Computed values

We ran rev-vdW-DF2//r²SCAN+rVV10 on the etch step (*O)3Si(CH3) + HF(g) + NH3(g) → (*O)3SiF + CH4(g) + NH3(g) (HF replacing CH3, with NH3 as the proton's relay) on a-SiO2 with 4.1 Si-CH3 groups/nm² (at the Si that starts bonded to O at 1.62, O at 1.64, O at 1.67 and C at 1.85 Å, whose 1.85 Å bond breaks, 1.45 nm² cell) (remark: r2SCAN+rVV10 missed its lab check on barriers; a lower path may exist; may include the release of crowding strain; one patch of a glass that a learned potential made; one site of one small amorphous model) and found that its activation barrier (from the adsorbed state) is 2.13 eV, its transition-state energy (relative to the separated reactants) is 1.05 eV and its reverse barrier (from the adsorbed products) is 3.03 eV.
We ran HSE06-D3(BJ)//r²SCAN+rVV10 on the reaction H* + H* → H2(g) (recombinative desorption) at the two atoms of one dimer (Si-H and Si-H) on H-covered Si(001)-2×1 (2.36 nm² cell) (remark: r2SCAN+rVV10 missed its lab check on barriers) and found that its activation barrier is 2.65 eV and its reverse barrier (from the adsorbed products) is 0.53 eV.
We ran r²SCAN+rVV10 on the etch step (*Ge)2SiF2 + HF(g) → (*Ge)SiF3 + *GeH (HF breaking the Si-Ge back bond; once the site has reacted with 1 F2) on Si0.5Ge0.5(100)-(2×1) with its dimer atoms each bearing one F (at a site where one Si atom starts bonded to F at 1.58, F at 1.59, Ge at 2.37, Ge at 2.37 Å, 1.22 nm² cell) (remark: this method missed its lab check on barriers; one random arrangement of the alloy) and found that its activation barrier (from the adsorbed state) is 1.38 eV, its transition-state energy (relative to the separated reactants) is 0.84 eV and its reverse barrier is 1.97 eV.